{"formula": "NaGdCl4", "sg": "P-1", "xc": "r2SCAN", "formation energy per atom [eV/atom]": -2.44}
{"formula": "L21 AlCu2Ti", "case": "(110) slab", "xc": "r2SCAN", "vacuum work function [eV]": 4.62}
{"formula": "ZnFe2(SeO4)4", "sg": "P-1", "xc": "r2SCAN+U", "mass per unit volume [g cm⁻³]": 3.27, "energy relative to competing phases [meV atom⁻¹]": 24}
{"formula": "Cu3H2NiRu4", "sg": "P3m1", "xc": "r2SCAN", "mass per unit volume [g cm⁻³]": 10.18, "energy relative to competing phases [meV atom⁻¹]": 102, "cohesive energy [eV/atom]": 4.52, "density of states at the Fermi level [per eV per atom]": 0.64}
{"formula": "Ba2Ca2Cl4FH7Sr2", "sg": "Pmm2", "xc": "HSE06", "computed minimum direct band gap [eV]": 3.32, "computed band-gap energy (incl. SOC) [eV]": 3.02}
{"formula": "GdS3Sc", "sg": "Pnma", "xc": "r2SCAN", "modulus of rigidity (G) [GPa]": 40, "E-modulus [GPa]": 102}
{"formula": "B2Hf2In", "sg": "P-6m2", "xc": "r2SCAN", "compression modulus [GPa]": 157}
{"formula": "INa5O6", "sg": "C2/m", "xc": "r2SCAN", "modulus of rigidity (G) [GPa]": 38, "E-modulus [GPa]": 95}
{"formula": "BeGa5Mg3", "sg": "P-62m", "xc": "r2SCAN", "mass per unit volume [g cm⁻³]": 4.68, "cohesive energy [eV/atom]": 2.65, "density of states at the Fermi level [per eV per atom]": 0.243}
{"formula": "Hf3N4", "sg": "Pnma", "case": "(001) surface", "xc": "r2SCAN", "valence band maximum below the vacuum level [eV]": 5.13}
{"formula": "2H-Se2V", "xc": "optB86b-vdW", "formation energy per atom [eV/atom]": -0.72}
{"formula": "IrO12Y6", "sg": "R-3", "xc": "r2SCAN", "magnetic moment [μB per atom]": 0.00}